Calculated properties

At the DFT-r2SCAN level, an In atom (bonded to 6 O; 2.57 Å from the defect) at an O vacancy (charge 0; the missing O was bonded to 3 In; nearest metals In at 1.3 Å, In at 1.9 Å, In at 2.6 Å, In at 3.6 Å and Zn at 3.8 Å) in amorphous In-Ga-Zn oxide (In:Ga:Zn = 3:1:2) (remark: such values missed their lab check, which had only other elements; a learned potential made the glass) shows a quadrupole coupling constant C_Q of ¹¹⁵In of -281 MHz and an asymmetry η_Q of the quadrupole coupling tensor of 0.15.

At the LAK on r²SCAN geometries level, an In atom (bonded to 5 O at 2.08 to 2.20 Å) in amorphous In-Ga-Zn oxide (In:Ga:Zn = 1:4:1) (defect-free, quenched sample 2) (remark: such values missed their lab check, which had only other elements; a learned potential made the glass) shows a quadrupole coupling constant C_Q of ¹¹⁵In of 88 MHz.

At the LAK on r²SCAN geometries level, an In atom (neighbours O at 2.07, 2.23, 2.23, 2.23 and 2.25 Å; H at 1.87 Å; nearest metal Ga at 3.02 Å; 1.87 Å from the defect) at interstitial H (charge -1; as H on metal; nearest metals Ga at 1.9 Å, In at 1.9 Å, Ga at 3.2 Å, Ga at 3.2 Å and Ga at 3.4 Å) in amorphous InGaZnO4 (remark: such values missed their lab check, which had only other elements; a learned potential made the glass; usually not the lowest form at this charge; includes a lasting rearrangement of the glass) shows a quadrupole coupling constant C_Q of ¹¹⁵In of 172 MHz and an asymmetry η_Q of the quadrupole coupling tensor of 0.21.

At the LAK on r²SCAN geometries level, an In atom (bonded to 4 O; to 5 O without the defect; 2.50 Å from the defect) at an O vacancy holding one H (charge +1; as H on metal; the missing O was bonded to 1 In, 1 Ga and 2 Zn; nearest metals Ga at 1.9 Å, Zn at 2.0 Å, In at 2.5 Å, Zn at 2.6 Å and Zn at 3.3 Å) in amorphous multicomponent oxide with In, Ga and Zn cations in a mole ratio of 1:1:4 (remark: such values missed their lab check, which had only other elements; a learned potential made the glass) shows a quadrupole coupling constant C_Q of ¹¹⁵In of -210 MHz.

At the HSE06 on r²SCAN geometries level, an In atom (bonded to 4 O at 1.99 to 2.06 Å) in amorphous multicomponent oxide with In, Ga and Zn cations in a mole ratio of 4:1:1 (quenched structure 2, no defects) (remark: such values missed their lab check, which had only other elements; a learned potential made the glass) shows a quadrupole coupling constant C_Q of ¹¹⁵In of -135 MHz.

At the DFT-r2SCAN level, an In atom (bonded to 6 O; 3.12 Å from the defect) at interstitial H (charge -1; as a hydroxyl; nearest metals In at 2.6 Å, Ga at 2.6 Å, Ga at 2.8 Å, In at 2.8 Å and In at 3.1 Å) in amorphous In-Ga-Zn oxide (In:Ga:Zn = 10:1:1) (remark: such values missed their lab check, which had only other elements; a learned potential made the glass; it may ionize in a larger cell; metals trap two of the electrons, and in HSE06 such forms are almost never as stable as charge +1; includes a lasting rearrangement of the glass) shows a quadrupole coupling constant C_Q of ¹¹⁵In of 132 MHz and an asymmetry η_Q of the quadrupole coupling tensor of 0.64.

At the LAK on r²SCAN geometries level, an In atom (bonded to 4 O and 1 H; to 4 O without the defect; 1.87 Å from the defect) at an O vacancy holding two H (charge +2; as one H on metal and a hydroxyl; the missing O was bonded to 2 In and 1 Ga; nearest metals Ga at 1.7 Å, In at 2.1 Å, Zn at 3.2 Å, In at 3.3 Å and Zn at 3.4 Å) in amorphous multicomponent oxide with In, Ga and Zn cations in a mole ratio of 5:1:6 (remark: such values missed their lab check, which had only other elements; a learned potential made the glass) shows a quadrupole coupling constant C_Q of ¹¹⁵In of -213 MHz.

According to HSE06 on r²SCAN geometries, an In atom (bonded to 5 O; 2.94 Å from the defect) at interstitial H (charge +1; as a hydroxyl; nearest metals In at 2.7 Å, In at 2.7 Å, In at 2.9 Å, Ga at 2.9 Å and In at 3.0 Å) in amorphous In-Ga oxide (In:Ga = 1:1) (remark: such values missed their lab check, which had only other elements; a learned potential made the glass; the sign means little, as η is near 1) has a quadrupole coupling constant C_Q of ¹¹⁵In of 85 MHz.

At the DFT-r2SCAN level, an In atom (bonded to 5 O at 2.00 to 2.42 Å) in amorphous ternary oxide containing indium and zinc in a mole ratio of 1 to 1 (quenched structure 3, no defects) (remark: such values missed their lab check, which had only other elements; a learned potential made the glass) shows a quadrupole coupling constant C_Q of ¹¹⁵In of -297 MHz and an asymmetry η_Q of the quadrupole coupling tensor of 0.48.

At the DFT-r2SCAN level, an In atom (bonded to 6 O; 3.87 Å from the defect) at interstitial H (charge -1; as H on metal; nearest metals Zn at 1.6 Å, In at 2.0 Å, Zn at 2.8 Å, Zn at 3.5 Å and Zn at 3.6 Å) in amorphous multicomponent oxide with In, Ga and Zn cations in a mole ratio of 2:1:2 (remark: such values missed their lab check, which had only other elements; a learned potential made the glass; usually not the lowest form at this charge) shows a quadrupole coupling constant C_Q of ¹¹⁵In of -124 MHz and an asymmetry η_Q of the quadrupole coupling tensor of 0.46.

According to HSE06 on r²SCAN geometries, an In atom (bonded to 5 O; 3.41 Å from the defect) at interstitial H (charge +1; as a hydroxyl; nearest metals Ga at 2.5 Å, Zn at 2.6 Å, Zn at 2.6 Å, Zn at 2.7 Å and Zn at 2.7 Å) in amorphous In-Ga-Zn oxide (In:Ga:Zn = 1:3:2) (remark: such values missed their lab check, which had only other elements; a learned potential made the glass) has a quadrupole coupling constant C_Q of ¹¹⁵In of 345 MHz.

According to DFT-r2SCAN, an In atom (bonded to 5 O at 2.06 to 2.30 Å) in amorphous In-Ga-Zn oxide (In:Ga:Zn = 4:2:3) (defect-free, quenched sample 6) (remark: such values missed their lab check, which had only other elements; a learned potential made the glass) has a quadrupole coupling constant C_Q of ¹¹⁵In of 416 MHz and an asymmetry η_Q of the quadrupole coupling tensor of 0.28.